Computed values

PET-OMat-S (machine-learned potential) run on tetragonal ordered ZnSi0.5Ge0.5As2 [I-4, #82], indium-on-silicon substitution, site fraction 1/4 finished: substitution energy E_sub = 0.30 eV
TPSS run on MnTiO3 [R3c], Fe substituting for Mn, 1 in 8 finished: net μ_spin per cell = 1.002 Bohr magnetons, largest local magnetic moment (spin contribution) = 4.179 Bohr magnetons
rSCAN run on scheelite-type silver(I) perrhenate(001) slab, thickness t = 11.6 Å finished: conduction band minimum below the vacuum level = 5.22 eV
PBE+D3(BJ) run on monoclinic WMo2S6 [Cm, #8], isolated sheet, 2 monolayers (remark: doubtful) finished: conduction band minimum below the vacuum level = 4.03 eV